First-principles data

optB86b-vdW gives a nanosheet of iron copper oxide (FeCuO) (P4/nmm) (2 layers thick) (remark: not the ground state) a net magnetization of 1.1 μB/atom.
PBEsol+SOC gives a (0001) slab of magnesium manganese fluoride (MgMn2F6) (R-3) (t_film = 10.1 Å) a net magnetization of 1.1 μB/atom.
GGA-PBEsol predicts that cobalt lead silicide (Co11Pb3Si2) (P4/mmm) has a net magnetization of 0.6 μB/atom.
HSE12s predicts that intermetallic BaPtMnGa (Cm) has a net magnetization of 1.1 μB/atom.
rVV10+SOC gives a (0001) surface slab of intermetallic CoCu4 (t_film ≈ 10 Å, surface ∥ parent {111}_cubic) a net magnetization of 0.3 μB/atom.
LDA gives chromium aluminum carbide (Cr2AlC) (R-3m) a net magnetization of 0.3 μB/atom.
GGA-PBEsol gives a (100) slab of cesium rhodium oxide (Cs4RhO4) (I4/m) (t_film = 17.2 Å) (remark: not the ground state) a net magnetization of 0.3 μB/atom.
r²SCAN gives cerium silver silicide (CeAgSi2) (Cmcm) a net magnetization of 0.2 μB/atom.